Computed values

LaTeO3F (space group P-1), +1% uniaxial strain along [100] by PET-OMat-S (machine-learned potential) -> cell volume per atom 21 Å3/atom
La3YLu2Sb3Bi3 (space group Cm) by r2SCAN -> mass density 7.815 g/cc, average distance from each atom to its closest neighbor 3.144 Å, length of lattice vector a 7.845 Å, unit cell dimension b 13.59 Å, lattice parameter c 7.818 Å, β angle of the conventional unit cell 109.5 deg
Al2CuNiCo (space group P3m1) by PET-OMat-S (machine-learned potential) -> K_0 136 GPa
MgCa4Te5 (space group Immm) by MS-PBEl -> ΔE_f -1.5 eV atom⁻¹
tetragonal yttrium dicarbide (space group I4/mmm), +2% uniaxial strain parallel to [110] by LDA+SOC -> density of states within about 0.2 eV of the Fermi energy 0.265 states/eV per atom, average Fermi velocity 9.045 10⁵ m/s
Rb2I2BrCl (space group P-1), 2 + 2 superlattice by r2SCAN+D3(BJ) (remark: doubtful: it includes the strain energy of another functional's geometry) -> ΔE_f -1.6 eV atom⁻¹
Cd2BN2Cl (space group C2/c) by PET-MAD-S 1.6 (machine-learned potential) -> Voigt–Reuss–Hill shear modulus 16.95 GPa, aggregate Young's modulus Y (VRH) 46.66 GPa, Poisson's ratio from the Hill-averaged bulk and shear moduli 0.376, v_L (polycrystal) 4.256 km/s, polycrystalline shear wave velocity 1.897 km/s, Debye temperature from elastic wave velocities 245.1 K
trihafnium tetranitride (Hf3N4) (space group R-3m) by PET-OMAD-S (machine-learned potential) (remark: without LO-TO splitting) -> top zone-centre optical mode 729 1/cm
NiPtBr6 (space group R-3) by HSE06 (remark: not the ground state) -> calculated band gap E_g 1.7 eV
NiMgSi (space group P4/nmm) by PET-OMAD-S (machine-learned potential) (remark: without LO-TO splitting) -> top zone-centre optical mode 349 1/cm
ThSeF2 (space group Pmmn) by HSE06 -> ΔE_f -3.4 eV atom⁻¹
Pt3Zr2Ca (space group P4/mmm) by r2SCAN -> density of states within about 0.2 eV of the Fermi energy 0.649 states/eV per atom, orientationally averaged unscreened plasma frequency 4.894 eV, in-plane Drude plasma frequency 5.476 eV, bare c-axis plasma frequency ω_p,c 3.448 eV, ρ_0λ averaged over transport directions 11.45 10⁻¹⁶ Ω m², ab-plane ρ × λ 9.332 10⁻¹⁶ Ω m²